Simulation summary

With transition-state theory on optB88-vdW//r2SCAN+rVV10, we obtain for the reaction Ru(chd)(CO)2* + H2 → Ru(chd)(CO)(H2)* + CO on methylated amorphous SiO2 (a model of SiOCH), with 2.8 Si-CH3 and 1.4 OH per nm², carrying the product of Ru(chd)(CO)3 → Ru(chd)(CO)2* + CO (1.45 nm² cell, gas at 10 Pa) (remark: not checked against measurements; an approximate top, which may be no true saddle; an unconfirmed saddle; one patch of a glass that a learned potential made; the slab may have a lower form; with estimated vibrations) a base-10 logarithm of the per-site net rate in s⁻¹ at 150 °C, assuming no competing reactions of -14.6, a base-10 logarithm of the per-site net rate in s⁻¹ at 250 °C, assuming no competing reactions of -11.3, a base-10 logarithm of the per-site net rate in s⁻¹ at 350 °C, assuming no competing reactions of -9.1 and a base-10 logarithm of the per-site net rate in s⁻¹ at 450 °C, assuming no competing reactions of -7.5.